Ag8CaPd4 (space group I4/mmm) by DFT-r2SCAN -> principal component of the electric field gradient at the calcium site 0.56 ×10²¹ V/m², EFG asymmetry parameter η at the Ca site 0.00, Ca NQCC (absolute value) 0.551 MHz, highest NQR transition frequency for Ca 0.118 MHz, principal component of the electric field gradient at the palladium site -4.71 ×10²¹ V/m², EFG asymmetry parameter η at the Pd site 0.73
Na3Np2VSe6 (space group C2/m) by DFT-r2SCAN -> calculated band gap of the insulating spin channel 2.92 eV
C2H5N11O2 (space group P-1) by DFT-HSE06 -> calculated minimum vertical gap between the valence and conduction bands 3.30 eV, calculated band gap including spin-orbit coupling 3.30 eV
AlCa8Zn2 (space group Immm) by DFT-r2SCAN -> bulk modulus B_0 24 GPa
AuCrS2 (space group R-3m) by DFT-r2SCAN -> ab-plane hole mass 0.85 mₑ, c-axis hole effective mass 0.49 mₑ
F3Fr2Rb (space group Immm) by DFT-r2SCAN -> mean atomic volume 27.0 A^3/atom
MoPRh (space group Pnma) by DFT-r2SCAN (remark: metallic, and in good metals electrons carry most of the heat) -> κ_e (Wiedemann–Franz, 300 K) 12 W/m-K, B/G 2.29, longitudinal acoustic velocity 6.54 km/s, S-wave velocity V_S 3.43 km/s, average elastic wave velocity v_m 3.84 km/s, Θ_D 480 K, κ_min 1.3 W/m-K
Cu3Ni (space group Pmmm) by DFT-r2SCAN -> mean Bader effective charge Q_B of Ni -0.07 e, mean Bader effective charge Q_B of Cu 0.02 e
MnTiO3 (space group R3c) by r2SCAN+U -> Ti NQCC (absolute value) 12.1 MHz, highest NQR transition frequency for Ti 2.59 MHz, principal component of the electric field gradient at the oxygen site -2.06 ×10²¹ V/m², EFG asymmetry parameter η at the O site 0.50, O NQCC (absolute value) 1.27 MHz, highest NQR transition frequency for O 0.365 MHz
titanium diantimonide (space group I4/mcm) by DFT-r2SCAN (remark: metallic, and in good metals electrons carry most of the heat) -> κ_e (Wiedemann–Franz, 300 K) 14 W/m-K, B/G 1.71, longitudinal acoustic velocity 4.75 km/s, S-wave velocity V_S 2.73 km/s, average elastic wave velocity v_m 3.03 km/s, Θ_D 323 K, κ_min 0.73 W/m-K
C17H19ClN2O (space group P-1) by r2SCAN + spin-orbit coupling -> spin splitting of the valence band 0.00 meV, valence-band spin-splitting coefficient α 0.00 eV Å, conduction-band spin splitting 0.00 meV, k-linear conduction-band spin-splitting coefficient 0.00 eV Å
AsCMnNa2O7 (space group P2_1/m) by r2SCAN+U -> effective density of states in the valence band at 300 K 4.6e+20 per cm³, spacing between the uppermost valence band and the next one of like spin 0.00 eV, energy distance to the opposite-spin VBM 0.95 eV
AuHfMoZr (space group P4mm) by DFT-r2SCAN -> second-order elastic constant C11 244 GPa, second-order elastic constant C12 123 GPa, second-order elastic constant C13 114 GPa, second-order elastic constant C33 201 GPa, second-order elastic constant C44 41.4 GPa, second-order elastic constant C66 37.4 GPa
YPoBr (space group Pmmn) by r2SCAN+rVV10 -> principal component of the electric field gradient at the yttrium site 3.10 ×10²¹ V/m², EFG asymmetry parameter η at the Y site 0.44, principal component of the electric field gradient at the polonium site 8.28 ×10²¹ V/m², EFG asymmetry parameter η at the Po site 0.46, principal component of the electric field gradient at the bromine site -10.3 ×10²¹ V/m², EFG asymmetry parameter η at the Br site 0.43
Cl4F3Mn2Rb3 (space group Imm2) by r2SCAN+U -> average Bader volume of Rb 26.5 Å³, average Bader volume of Mn 10.9 Å³, average Bader volume of Cl 31.6 Å³, average Bader volume of F 16.5 Å³
C18H13ClN2O2 (space group P-1) by r2SCAN+rVV10 -> splitting of the top two valence bands 0.10 eV